Ga3AlP2Sb2 (space group C2, no. 5); DD-PBE0; calculated largest spacing between adjacent energy levels near the Fermi level 1.352 eV; calculated highest occupied to lowest unoccupied eigenvalue gap 1.352 eV
scandium bromide, Se_{Br} in a sheet, 4.17% Se; sX-LDA (remark: doubtful); calculated largest spacing between adjacent energy levels near the Fermi level 1.949 eV
W2MoSe2Te4 (space group P-6m2, no. 187), Se_{Te} (q = 0) (site 1 of 2), 36-atom cell; r2SCAN0; calculated largest spacing between adjacent energy levels near the Fermi level 0.848 eV; calculated highest occupied to lowest unoccupied eigenvalue gap 0.848 eV
MgTiF6 (space group Fm-3m); vdW-DF3-opt2; calculated largest spacing between adjacent energy levels near the Fermi level 4.746 eV; calculated highest occupied to lowest unoccupied eigenvalue gap 4.746 eV